First-principles data

Sn in place of one Si atom 1.4 Å below the Si-terminated MnP-type RhSi(011) surface, axes b < a < c, Sn relaxes off the site by r²SCAN+rVV10 on rescaled rev-vdW-DF2 geometries (remark: the same calculation in rev-vdW-DF2 missed its lab check on pure metals) → E_sub (Sn replacing Si, solid α-Sn and solid Si references) 1.41 eV, segregation energy E_seg with respect to the same type of site at a depth of 4.2 Å (negative if this site is favoured) -0.24 eV
decomposition of adsorbed MoOBr4 to adsorbed MoBr4 and adsorbed O on the silicon-terminated (10-11) face of hexagonal MoSi2 by r²SCAN+rVV10//rev-vdW-DF2 (remark: the same calculation in rev-vdW-DF2 missed its lab check; the surface itself rearranges; only an estimate, as no saddle converged; further bonds break past the saddle) → forward barrier Ea,fwd, referenced to the adsorbed reactant 0.58 eV
4H-silicon carbide, O–S complex (O_i–S_C), 4H polytype, charge 0, Cs symmetry, atom: the defect's O, with 3 Si as neighbours by r²SCAN (remark: the structure may be metastable in r2SCAN) → ωE (stiffest axis, all other atoms clamped) 772 cm-1, ν̃_E (intermediate-stiffness axis, all other atoms fixed) 686 cm-1, Einstein-oscillator wavenumber ν̃_E for one atom vibrating along its axis of smallest force constant in an otherwise rigid lattice 446 cm-1
gas-phase cleavage of the parent ion WCl(NH2)⁺ into the fragment ion W(NH2)⁺ and atomic Cl by ωB97M-V//ωB97X-D3(BJ) (remark: not checked against measurements) → dissociation energy at 0 K 4.20 eV
amorphous Si3N4 with 4.3 NH2 and 4.3 NH per 100 Å² of surface, Hf(NO3)4 adsorbed, A = 1.16 nm² per cell by transition-state theory on optB88-vdW//r²SCAN+rVV10 (remark: not checked against measurements; one patch of a glass that a learned potential made; the slab has a lower form) → Arrhenius activation energy for molecular desorption (250 °C) 1.77 eV, lg(k_des/s⁻¹), molecular desorption, T = 150 °C -1.5, lg(k_des/s⁻¹), molecular desorption, T = 250 °C 2.6, lg(k_des/s⁻¹), molecular desorption, T = 350 °C 5.3, lg(k_des/s⁻¹), molecular desorption, T = 450 °C 7.2
pristine iridium (111) substrate, C atom (in CH3; bonded to 3 H, and to Ir of the surface) of the adsorbed product of the step InMe3 → InMe2* + Me*, at a coverage of 0.98/nm² by PBEsol ΔSCF on r²SCAN+rVV10 geometries (remark: not checked against measurements; the product may have lower forms) → C 1s core-electron binding energy shift (ΔCEBE) from C attached to 3 H and one In in gaseous Me3In, with the substrate's pre-adsorption work function φ added -0.92 eV
Ni/Si-terminated NiSi(010) with one Ni atom 0.1 Å below the surface replaced by B, lattice constants ordered b < a < c by BEEF-vdW on rescaled rev-vdW-DF2 geometries (remark: the same calculation in rev-vdW-DF2 missed its lab check on pure metals) → incorporation energy of B in place of Ni (B supplied by gaseous BH3 minus 3/2 H2, removed atom added to the ferromagnetic Ni crystal) 0.65 eV, segregation energy E_seg with respect to the same type of site at a depth of 5.0 Å (negative if this site is favoured) -1.30 eV
Zr5CdPb3 (P63/mcm), r2SCAN structure by LAK → average Fermi velocity 3.34 ×10⁵ m/s
non-crystalline In–Ga–Zn oxide with [In]:[Ga]:[Zn] = 1:2:1, Zn atom (bonded to 4 O; 3.44 Å from the defect) at an O vacancy (charge +2; the missing O was bonded to 1 In, 1 Ga and 1 Zn; nearest metals Zn at 2.1 Å, Ga at 2.7 Å, In at 2.9 Å, Zn at 3.4 Å and Ga at 3.5 Å) by HSE06 on r²SCAN geometries (remark: such values missed their lab check; a learned potential made the glass; includes a lasting rearrangement of the glass) → C_Q(⁶⁷Zn) 17.8 MHz
model native oxide of W: a-WO3, 4.1 OH nm⁻², reaction O-H* + HfCl4 → O-HfCl3* + HCl at a full inhibitor layer of acetic acid (bound by AcOH + OH* → C2H3O2* + H2O; 3.4 per nm²), less one molecule per cell,, A = 1.46 nm² per cell by HSE06-D3(BJ)//r²SCAN+rVV10 (remark: not checked against measurements; one patch of a glass that a learned potential made) → apparent activation energy relative to the separated reactants -0.47 eV, ΔE‡ shift of the TS level by the inhibitor (inhibited − uninhibited, best site on each) 0.39 eV, ΔE_rxn (separated reactants → adsorbed products) -0.53 eV
Y-doped wurtzite AlN with Y on 16.7% of cation sites, (0001)-oriented film at -1% biaxial strain, single Al40Y8N48 special quasirandom structure by r²SCAN+rVV10 → average AIM (Bader) charge of Al 2.49 e, average AIM (Bader) charge of Y 1.97 e, average AIM (Bader) charge of N -2.40 e
Ga-Zn-O in the amorphous phase (Ga:Zn at. ratio 1:1), Ga atom (bonded to 4 O at 1.82 to 1.88 Å), sample 2, generated by quenching, no defect introduced by HSE06 on r²SCAN geometries (remark: such values missed their lab check; a learned potential made the glass) → quadrupole interaction constant C_Q of the ⁷¹Ga nucleus 14.6 MHz
clean (110) surface of tungsten, reaction [C4H7O]* + Mo(CO)6 → [C4H7O]Mo(CO)5* + CO at a full inhibitor layer of butanal (bound by butanal → C4H7O* + ½ H2; 4.0 per nm²), A = 1.48 nm² per cell by r²SCAN+rVV10 (remark: not checked against measurements; from a constrained structure, not a true saddle) → apparent activation energy relative to the separated reactants 1.47 eV, ΔE‡ (from the adsorbed state) 1.87 eV
CH3NC(CH3)NCH(a) → CH3NC(CH3)NC(a) + H(a) on the Ru(10-15) facet by rev-vdW-DF2 → breaking C-H bond distance at the TS 1.48 Å, ν‡ (magnitude of the imaginary frequency, fixed slab) 706 cm-1, net adsorbate charge at the transition state from Bader analysis -0.75 e, ZPE correction to Ea,fwd -0.16 eV
SiH2Br2 surface species on a TaSi2(10-12) slab with silicon termination by detailed balance with unit sticking on optB88-vdW//rev-vdW-DF2 (remark: the same calculation in rev-vdW-DF2 missed its lab check on binding energies; some starts fell apart, so it may be short-lived) → log10 k_des (s⁻¹) at 200 °C 8.3, log10 k_des (s⁻¹) at 300 °C 9.8, log10 k_des (s⁻¹) at 400 °C 10.8
hydroxylated monoclinic HfO2(-111) surface (2.3 terminal OH/nm², 2.3 bridging OH/nm²), Hf atom (in C13H17HfO; bonded to O and 10 C, and to O of the surface) of the adsorbed product of the step O-H* + Hf(MeCp)2Me(OMe) → O-Hf(MeCp)2(OMe)* + CH4, at a coverage of 0.76/nm² by r²SCAN+rVV10 (remark: the product may have lower forms) → interatomic distance between bonded Hf and O atoms 2.11 Å, smallest bonded Hf–C distance 2.48 Å, largest bonded Hf–C distance 2.63 Å, bond length between adsorbate Hf and surface O 1.93 Å, vertical offset Δz from the highest non-H atom of the pre-adsorption surface 1.6 Å
perovskite-phase SrTiO3 with Ba occupying 4 of the Sr sites in 8 formula units, one quasi-random cell, (001) film at 0% biaxial strain, space group Cc by GGA-PBEsol (remark: not checked against measurements; for one orientation of the dopants) → strain-induced energy change ΔE from the zero-stress state 0.1 meV per formula unit, mean in-plane stress σ∥ (tension positive) 0.1 GPa
ZrGe2 (zirconium digermanide) (Cmcm, #63), at the r2SCAN equilibrium geometry, lattice constants ordered c < a < b by LAK → specific Sharvin conductance, (001) plane 0.374 ×10¹⁵ S/m², specific Sharvin conductance, (100) plane 0.348 ×10¹⁵ S/m², specific Sharvin conductance, (010) plane 0.173 ×10¹⁵ S/m², specific Sharvin conductance, (110) plane 0.341 ×10¹⁵ S/m², specific Sharvin conductance, (101) plane 0.344 ×10¹⁵ S/m², specific Sharvin conductance, (011) plane 0.367 ×10¹⁵ S/m²
In-Ga-O in the amorphous phase (In:Ga at. ratio 2:1), O atom (bonded to 3 In; 3.70 Å from the defect) at interstitial H (charge +1; as a hydroxyl; nearest metals Ga at 2.4 Å, In at 2.4 Å, Ga at 2.6 Å, Ga at 2.6 Å and In at 2.8 Å) by HSE06 on r²SCAN geometries (remark: such values missed their lab check; a learned potential made the glass; includes a lasting rearrangement of the glass) → ¹⁷O quadrupole coupling constant (C_Q) 4.68 MHz
dissociation of SnFCl3 into SnFCl2 and Cl in the gas phase by r²SCAN-D4//ωB97X-D3(BJ) (remark: not checked against measurements) → bond dissociation energy (BDE) at 0 K 3.48 eV
ordered Hf0.5Zr0.5O2 (Cmmm, #65), interstitial W atom (W_i), each chemical potential set to the energy per atom of the pure element by HSE (remark: a lower state may be missing; a hybrid suits this metal reservoir poorly; not checked against measurements) → energy of formation for net charge +1 with the electron chemical potential at the VBM 1.81 eV, energy of formation for net charge 0 with the electron chemical potential at the VBM 5.94 eV, energy of formation for net charge -2 with the electron chemical potential at the VBM 15.54 eV, energy of formation for net charge -4 with the electron chemical potential at the VBM 25.58 eV
pristine molybdenum (110) substrate, C atom (bonded to 3 H and Si, and to Mo of the surface; one of 2 alike) of intact adsorbed SiMe3(NHSiMe3), at a coverage of 0.89/nm² by r²SCAN+rVV10 → smallest bonded C–H distance 1.09 Å, largest bonded C–H distance 1.12 Å, interatomic distance between bonded C and Si atoms 1.87 Å, bond length between adsorbate C and surface Mo 2.69 Å, vertical offset Δz from the highest non-H atom of the pre-adsorption surface 2.8 Å
cyclo-CCHCHCHCH adsorbed on Rh(111) by r²SCAN+rVV10//rev-vdW-DF2 (remark: the same calculation in rev-vdW-DF2 missed its lab check; the slab's lower magnetic state isn't used) → formation energy ΔEf with respect to gaseous CH4 and H2 5.31 eV
4-layer MoS2 with AbA BcB CbC BaB stacking, bottom-up stacking notation, uppercase anions by r²SCAN+rVV10 (remark: not checked against measurements) → layer-resolved CBM weight (layer 1, numbered bottom to top) 100 %, layer-resolved CBM weight (layer 2, numbered bottom to top) 0.00 %, layer-resolved CBM weight (layer 3, numbered bottom to top) 0.00 %, layer-resolved CBM weight (layer 4, numbered bottom to top) 0.00 %